Ir (iridium) (R3̄m) by r2SCAN => total DOS at the Fermi energy calculated with SOC 1.06 per eV per atom, atomisation energy per atom including spin-orbit effects 6.33 eV atom⁻¹; vs experimental value: Ir (Fm-3m): cohesive energy 665 kJ/mol (atomisation enthalpy)